DFT results

an isolated pair of neutral Ge and I atoms, lowest electronic state found, relative to the separate atoms by scalar-relativistic LDA (remark: not checked against measurements) → E_int at R = 0.3 Å 10063.3 eV, E_int at R = 0.35 Å 6803.2 eV, E_int at R = 0.4 Å 4788.1 eV, E_int at R = 0.45 Å 3367.8 eV, E_int at R = 0.5 Å 2425.0 eV, E_int at R = 0.6 Å 1360.4 eV
pair of neutral F and Sr atoms in vacuum, lowest potential curve found, separated-atom asymptote set to zero by scalar-relativistic r2SCAN (remark: not checked against measurements) → E_int at R = 1 Å 49.48 eV, E_int at R = 1.1 Å 29.77 eV, E_int at R = 1.2 Å 17.49 eV, E_int at R = 1.3 Å 9.378 eV, E_int at R = 1.4 Å 3.835 eV, E_int at R = 1.5 Å 0.044 eV